trigonal Sr2Zn2O2TeSe (P3m1, #156), holes | r²SCAN with spin–orbit coupling | Seebeck coefficient at 600 K (doping 1e+18 per cm³) 486 μV/K | Seebeck coefficient at 600 K (doping 1e+19 per cm³) 288 μV/K | Seebeck coefficient at 600 K (doping 1e+20 per cm³) 100 μV/K
tetragonal La2Ag2O2SeS (P4mm, #99), conduction electrons | r²SCAN with spin–orbit coupling | Seebeck coefficient at 600 K (doping 1e+18 per cm³) -451 μV/K | Seebeck coefficient at 600 K (doping 1e+19 per cm³) -258 μV/K | Seebeck coefficient at 600 K (doping 1e+20 per cm³) -99 μV/K
Ba4Ti3O10 (Fmm2), holes | HSE06 with spin–orbit coupling | Seebeck coefficient at 600 K (doping 1e+18 per cm³) 811 μV/K | Seebeck coefficient at 600 K (doping 1e+19 per cm³) 613 μV/K | Seebeck coefficient at 600 K (doping 1e+20 per cm³) 414 μV/K | Seebeck coefficient at 600 K (doping 1e+21 per cm³) 213 μV/K
RbAl(NH2)4 (P4/n), holes | HSE06 with spin–orbit coupling (remark: The holes are so heavy that they may hop rather than move in bands, which the calculation assumes) | Seebeck coefficient at 600 K (doping 1e+18 per cm³) 804 μV/K | Seebeck coefficient at 600 K (doping 1e+19 per cm³) 605 μV/K | Seebeck coefficient at 600 K (doping 1e+20 per cm³) 406 μV/K | Seebeck coefficient at 600 K (doping 1e+21 per cm³) 205 μV/K
rhombohedral CoSc7Cl12 (R-3, #148), conduction electrons | r²SCAN with spin–orbit coupling (remark: The undoped crystal's own electrons and holes change the coefficient by 10 μV/K or more up to 10²⁰ per cm³ at 300 K, up to 10²¹ at 600 K and up to 10²¹ at 900 K, and the second set's often at heavier doping and lower temperature too. Those values, of which some even have their sign reversed, hang on the gap, and on giving electrons and holes the same relaxation time. r2SCAN usually makes a gap too narrow. HSE06 gives these bands a gap of 0.65 eV; The electrons are so heavy that they may hop rather than move in bands, which the calculation assumes) | Seebeck coefficient at 600 K (doping 1e+18 per cm³) 212 μV/K | Seebeck coefficient at 600 K (doping 1e+19 per cm³) 211 μV/K | Seebeck coefficient at 600 K (doping 1e+20 per cm³) 194 μV/K | Seebeck coefficient at 600 K (doping 1e+21 per cm³) -43 μV/K
monoclinic BeAs2 (P2_1/c, #14), conduction electrons | r²SCAN with spin–orbit coupling (remark: The undoped crystal's own electrons and holes change the coefficient by 10 μV/K or more up to 10¹⁸ per cm³ at 900 K, and the second set's often at heavier doping and lower temperature too. Those values hang on the gap, and on giving electrons and holes the same relaxation time. r2SCAN usually makes a gap too narrow. HSE06 gives these bands a gap of 1.40 eV) | Seebeck coefficient at 600 K (doping 1e+18 per cm³) -636 μV/K | Seebeck coefficient at 600 K (doping 1e+19 per cm³) -438 μV/K | Seebeck coefficient at 600 K (doping 1e+20 per cm³) -243 μV/K | Seebeck coefficient at 600 K (doping 1e+21 per cm³) -69 μV/K
monoclinic Tc2P3 (C2/m, #12), conduction electrons | r²SCAN with spin–orbit coupling (remark: The undoped crystal's own electrons and holes change the coefficient by 10 μV/K or more up to 10²¹ per cm³ at 300 K, up to 10²¹ at 600 K and up to 10²¹ at 900 K, and the second set's often at heavier doping and lower temperature too. Those values, of which some even have their sign reversed, hang on the overlap, and on giving electrons and holes the same relaxation time. r2SCAN can close a real gap. HSE06 gives these bands no gap) | Seebeck coefficient at 600 K (doping 1e+18 per cm³) 8 μV/K | Seebeck coefficient at 600 K (doping 1e+19 per cm³) 8 μV/K | Seebeck coefficient at 600 K (doping 1e+20 per cm³) 7 μV/K | Seebeck coefficient at 600 K (doping 1e+21 per cm³) 4 μV/K
monoclinic BaMg3Sn2 (C2/m, #12), holes | HSE06 with spin–orbit coupling | Seebeck coefficient at 600 K (doping 1e+18 per cm³) 18 μV/K | Seebeck coefficient at 600 K (doping 1e+19 per cm³) 19 μV/K | Seebeck coefficient at 600 K (doping 1e+20 per cm³) 20 μV/K | Seebeck coefficient at 600 K (doping 1e+21 per cm³) 25 μV/K
tetragonal Sc2Zr8O19 (P-4m2, #115), conduction electrons | HSE06 with spin–orbit coupling | Seebeck coefficient at 600 K (doping 1e+18 per cm³) -519 μV/K | Seebeck coefficient at 600 K (doping 1e+19 per cm³) -321 μV/K | Seebeck coefficient at 600 K (doping 1e+20 per cm³) -126 μV/K
Ga2Te3 (Imm2), holes | HSE06 with spin–orbit coupling | Seebeck coefficient at 600 K (doping 1e+18 per cm³) 596 μV/K | Seebeck coefficient at 600 K (doping 1e+19 per cm³) 398 μV/K | Seebeck coefficient at 600 K (doping 1e+20 per cm³) 204 μV/K | Seebeck coefficient at 600 K (doping 1e+21 per cm³) 45 μV/K
monoclinic Ba3SrCa2Te6 (C2/m, #12), holes | HSE06 with spin–orbit coupling | Seebeck coefficient at 600 K (doping 1e+18 per cm³) 550 μV/K | Seebeck coefficient at 600 K (doping 1e+19 per cm³) 354 μV/K | Seebeck coefficient at 600 K (doping 1e+20 per cm³) 173 μV/K | Seebeck coefficient at 600 K (doping 1e+21 per cm³) 50 μV/K
rhombohedral ZnAlPSe (R3m, #160), holes | r²SCAN with spin–orbit coupling | Seebeck coefficient at 600 K (doping 1e+18 per cm³) 640 μV/K | Seebeck coefficient at 600 K (doping 1e+19 per cm³) 443 μV/K | Seebeck coefficient at 600 K (doping 1e+20 per cm³) 256 μV/K | Seebeck coefficient at 600 K (doping 1e+21 per cm³) 111 μV/K
orthorhombic CuPtAsS2 (Cmc2_1, #36), holes | HSE06 with spin–orbit coupling | Seebeck coefficient at 600 K (doping 1e+18 per cm³) 261 μV/K | Seebeck coefficient at 600 K (doping 1e+19 per cm³) 302 μV/K | Seebeck coefficient at 600 K (doping 1e+20 per cm³) 130 μV/K | Seebeck coefficient at 600 K (doping 1e+21 per cm³) 68 μV/K
triclinic MgGaAlTe3Se (P1, #1), conduction electrons | r²SCAN with spin–orbit coupling | Seebeck coefficient at 600 K (doping 1e+18 per cm³) -490 μV/K | Seebeck coefficient at 600 K (doping 1e+19 per cm³) -297 μV/K | Seebeck coefficient at 600 K (doping 1e+20 per cm³) -143 μV/K | Seebeck coefficient at 600 K (doping 1e+21 per cm³) -66 μV/K
V2Mo2O11 (R-3m), holes | r²SCAN with spin–orbit coupling (remark: The undoped crystal's own electrons and holes change the coefficient by 10 μV/K or more up to 10¹⁸ per cm³ at 600 K and up to 10¹⁹ at 900 K, and the second set's often at heavier doping and lower temperature too. Those values, of which some even have their sign reversed, hang on the gap, and on giving electrons and holes the same relaxation time. r2SCAN usually makes a gap too narrow. HSE06 gives these bands a gap of 1.74 eV) | Seebeck coefficient at 600 K (doping 1e+18 per cm³) 807 μV/K | Seebeck coefficient at 600 K (doping 1e+19 per cm³) 624 μV/K | Seebeck coefficient at 600 K (doping 1e+20 per cm³) 426 μV/K | Seebeck coefficient at 600 K (doping 1e+21 per cm³) 232 μV/K
tetragonal Sr2ZnMoO6 (I4/m, #87), holes | r²SCAN with spin–orbit coupling | Seebeck coefficient at 600 K (doping 1e+18 per cm³) 802 μV/K | Seebeck coefficient at 600 K (doping 1e+19 per cm³) 603 μV/K | Seebeck coefficient at 600 K (doping 1e+20 per cm³) 405 μV/K | Seebeck coefficient at 600 K (doping 1e+21 per cm³) 209 μV/K
rhombohedral KLi6BiO6 (R-3m, #166), conduction electrons | r²SCAN with spin–orbit coupling | Seebeck coefficient at 600 K (doping 1e+18 per cm³) -509 μV/K | Seebeck coefficient at 600 K (doping 1e+19 per cm³) -313 μV/K | Seebeck coefficient at 600 K (doping 1e+20 per cm³) -136 μV/K | Seebeck coefficient at 600 K (doping 1e+21 per cm³) -36 μV/K
tetragonal Ag2SiP2 (I-42d, #122), holes | HSE06 with spin–orbit coupling | Seebeck coefficient at 600 K (doping 1e+18 per cm³) 425 μV/K | Seebeck coefficient at 600 K (doping 1e+19 per cm³) 237 μV/K | Seebeck coefficient at 600 K (doping 1e+20 per cm³) 97 μV/K
α-strontium pyrovanadate, holes | HSE06 with spin–orbit coupling (remark: The holes are so heavy that they may hop rather than move in bands, which the calculation assumes) | Seebeck coefficient at 600 K (doping 1e+18 per cm³) 824 μV/K | Seebeck coefficient at 600 K (doping 1e+19 per cm³) 626 μV/K | Seebeck coefficient at 600 K (doping 1e+20 per cm³) 428 μV/K | Seebeck coefficient at 600 K (doping 1e+21 per cm³) 232 μV/K
triclinic lead orthosilicate (P-1, #2), holes | r²SCAN with spin–orbit coupling | Seebeck coefficient at 600 K (doping 1e+18 per cm³) 667 μV/K | Seebeck coefficient at 600 K (doping 1e+19 per cm³) 469 μV/K | Seebeck coefficient at 600 K (doping 1e+20 per cm³) 273 μV/K | Seebeck coefficient at 600 K (doping 1e+21 per cm³) 89 μV/K
LaTa3O9 (Pnma), electrons | HSE06 with spin–orbit coupling | Seebeck coefficient at 600 K (doping 1e+18 per cm³) -722 μV/K | Seebeck coefficient at 600 K (doping 1e+19 per cm³) -523 μV/K | Seebeck coefficient at 600 K (doping 1e+20 per cm³) -324 μV/K | Seebeck coefficient at 600 K (doping 1e+21 per cm³) -122 μV/K
tetragonal MgBeTe2 (I-42d, #122), holes | r²SCAN with spin–orbit coupling | Seebeck coefficient at 600 K (doping 1e+18 per cm³) 590 μV/K | Seebeck coefficient at 600 K (doping 1e+19 per cm³) 394 μV/K | Seebeck coefficient at 600 K (doping 1e+20 per cm³) 208 μV/K | Seebeck coefficient at 600 K (doping 1e+21 per cm³) 75 μV/K
monoclinic Sr6Se5S (C2/m, #12), holes | HSE06 with spin–orbit coupling | Seebeck coefficient at 600 K (doping 1e+18 per cm³) 597 μV/K | Seebeck coefficient at 600 K (doping 1e+19 per cm³) 400 μV/K | Seebeck coefficient at 600 K (doping 1e+20 per cm³) 211 μV/K | Seebeck coefficient at 600 K (doping 1e+21 per cm³) 77 μV/K
orthorhombic bismuth tantalate (Pnc2, #30), holes | r²SCAN with spin–orbit coupling | Seebeck coefficient at 600 K (doping 1e+18 per cm³) 771 μV/K | Seebeck coefficient at 600 K (doping 1e+19 per cm³) 573 μV/K | Seebeck coefficient at 600 K (doping 1e+20 per cm³) 376 μV/K | Seebeck coefficient at 600 K (doping 1e+21 per cm³) 190 μV/K